Simulation summary

Within r²SCAN, a neutral S vacancy (next to 2 Hf and 1 Sn) in a sheet of Hf3SnSe2S6 (36-atom cell) (remark: doubtful) is found to have an E<sub>vac</sub> − E<sub>CBM</sub> of 5.33 eV.
Within GGA-PBE, orthorhombic Ag<sub>2</sub>CuAl<sub>2</sub> (space group #71) is found to have a volume of 15.9 Å3/atom.
Within GGA-PBEsol, Ge substituting for Al in ScGa2AlO6 (space group R3) (1 in 4) is found to have a calculated largest E<sub>g</sub> near the Fermi energy of 3.300 eV and a calculated HOMO-LUMO energy gap ΔE<sub>HL</sub> of 0.000 eV.
Within rev-vdW-DF2, a sheet of scacchite (MnCl2) (space group R-3m) (1 layer) (remark: not the ground state) is found to have a cleavage energy of 0.21 J m-2.
Within HSE03, rhombohedral SnBiSbTe<sub>4</sub> (space group #160) is found to have a calculated band gap E<sub>g</sub> of 0.41 eV.
trigonal Ni<sub>2</sub>In<sub>3</sub> (0001) (space group #164) (10.7 Å thick) was studied in PET-OMAD-S (machine-learned potential), where its surface energy σ equals 1.19 J m-2.
Within LDA, a 2D form of monoclinic MoSSe (space group #6) (layer count 1) (remark: doubtful) is found to have a CBM effective mass of 0.60 m₀.
rhombohedral InBP<sub>2</sub> (11-20) (space group #160) (7.3 Å thick) was studied in r²SCAN, where its surface energy σ equals 0.21 J m-2.
Within r²SCAN+rVV10, Sn substituting for Ge in cubic GeC<sub>7</sub> (space group #215) (1-in-8 replacement) (remark: doubtful: it includes the strain energy of another functional's geometry) is found to have a substitutional energy of 5.23 eV.
Within GGA-PBEsol, orthorhombic LaZn<sub>2</sub> (110) (space group #74) (9.8 Å thick) is found to have a density of states N(E) averaged over approximately E<sub>F</sub> ± 0.2 eV of 0.767 states/eV per atom.
Within RPBE, cubic CsKS (110) (space group #216) (10.9 Å thick) is found to have an E<sub>vac</sub> − E<sub>CBM</sub> of 0.50 eV.
L10 AuAg (space group #123) was studied in MACE-MPA-0 (machine-learned potential), where its volume equals 18.0 Å3/atom.
Within PBE+D3(BJ), a 2D form of trigonal Sn<sub>3</sub>GeSe<sub>8</sub> (space group #164) (layer count 1) is found to have an ionization energy of 5.85 eV.
HfVS4 (space group C2/m) was studied in PBE+D3(BJ), where its volume equals 19.0 Å3/atom.
Within GGA-PBEsol, orthorhombic TaW<sub>2</sub> (space group #69) is found to have an E<sub>form</sub> of -0.07 eV/atom.
A sheet of WMo2S3Se3 (space group Cm) (1 layer) was studied in r²SCAN+D3(BJ), where its ⟨d<sub>NN</sub>⟩ equals 2.439 Å, its thickness t measured between outermost atomic centres equals 3.402 Å, its lattice parameter along the a axis equals 3.240 Å and its b-axis length equals 16.80 Å.
Zn substituting for Ga in orthorhombic Li<sub>2</sub>Ga (space group #63) (1-in-12 replacement) was studied in vdW-DF2, where its density of states N(E) averaged over approximately E<sub>F</sub> ± 0.4 eV equals 0.264 states/eV per atom.
Within GFN1-xTB (tight binding), monoclinic Si<sub>6</sub>CSn<sub>3</sub>Ge<sub>2</sub> (space group #8) is found to have a volume of 19.6 Å3/atom.
Within r²SCAN, a 2D form of Janus SnSSe (space group #156) (layer count 4) is found to have a hole effective mass (harmonic mean over directions) of 0.453 m₀.
A thin film exposing the (110) face of LiIrGa<sub>2</sub> (ca. 8 Å thick, outermost lithium exchanged for magnesium) was studied in RPBE, where its calculated band gap E<sub>g</sub> equals 0.00 eV.
Within GGA-PBE, tetragonal Ni<sub>3</sub>Cu<sub>2</sub>Al<sub>5</sub> (110) (space group #123) (6.2 Å thick) is found to have a density of states N(E) averaged over approximately E<sub>F</sub> ± 0.2 eV of 0.482 states/eV per atom.
Pb2GeSi9C12 (space group P3m1) was studied in PW91 (remark: doubtful: it includes the strain energy of another functional's geometry), where its enthalpy of mixing ΔH<sub>mix</sub> from the P-43m end members PbSi<sub>3</sub>C<sub>4</sub> and GeSi<sub>3</sub>C<sub>4</sub> equals 6.724 meV/atom.
Within LDA, orthorhombic Nb<sub>2</sub>AsP (space group #44) (remark: doubtful: it includes the strain energy of another functional's geometry) is found to have an E<sub>form</sub> of -0.91 eV/atom.
Hf substituting for Ta in monoclinic LuTaO<sub>4</sub> (lutetium tantalate) (space group #13) (1-in-4 replacement) was studied in MACE-MPA-0 (machine-learned potential), where its substitutional energy equals -0.01 eV.